Q: What does r2SCAN give for B2 AlCo (Pm-3m)?
A: The V/N is 11 Å3/atom.

Q: What does rigid-ion Morse (force field) give for tetragonal Ba2ZrSnO6 (P4/mmm) (remark: without LO-TO splitting)?
A: The highest Γ-point phonon frequency is 846 1/cm.

Q: What does PBEsol give for trigonal Sn2GeSi (P3m1)?
A: The V/N is 28 Å3/atom.

Task: estimate the PBE result for orthorhombic Mn2Pd3Si2 (Pbam).
Answer: unit-cell parameter a 6.190 Å, b-axis lattice constant 8.712 Å and lattice constant c 3.853 Å

Task: estimate the r2SCAN result for Na3ClI2 (P-3m1).
Answer: calculated band-gap energy 4.0 eV

Q: What does PBEsol give for a freestanding sheet of W3S4Se2 (+3% uniaxial strain along a shortest lattice vector, other dimensions held)?
A: The E_strain is 10.84 meV atom⁻¹ and the uniaxial stress (tension positive) is 3.884 N/m.

Task: estimate the LDA result for VPt3 (Pm-3m) (on the lattice of FePt3).
Answer: average DOS within approximately ±0.2 eV of the Fermi level 1.065 states/eV per atom, average vF 2.719 10⁵ m/s, spin polarisation near the Fermi level 72.66 % and maximum spin magnetic moment on a single atom 1.326 μB
Experimentally, unstrained VPt3 (phase not stated) has an ordered moment of 1 μB (for V, 1.7 K, atomically ordered).

Q: What does PBEsol give for trigonal Ta2VCN2 (P3m1)?
A: The average DOS within approximately ±0.2 eV of the Fermi level is 0.488 states/eV per atom, the orientationally averaged unscreened plasma frequency is 3.682 eV, the free-carrier plasma energy in the ab plane is 4.427 eV, the unscreened plasma frequency along c is 1.214 eV, the orientation-averaged ρλ product is 12.85 10⁻¹⁶ Ω m² and the resistivity–mean free path product in the basal plane is 8.908 10⁻¹⁶ Ω m².

Q: What does SevenNet-0 (machine-learned potential) give for InHfZr3AlN2 (P3m1)?
A: The V/N is 17 Å3/atom.

Task: estimate the PBE result for Mo3Ru3Al5 (Cm) (remark: doubtful: it includes the strain energy of another functional's geometry).
Answer: E_f -0.2 eV atom⁻¹

Q: What does HSE06 give for trigonal ScAl3O6 (P-3m1)?
A: The calculated band-gap energy is 5.8 eV.

Q: What does PET-OMat-S (machine-learned potential) give for monoclinic TiSiGe (C2/m) (+1.2% biaxial strain in the (001) plane)?
A: The V/N is 16 Å3/atom.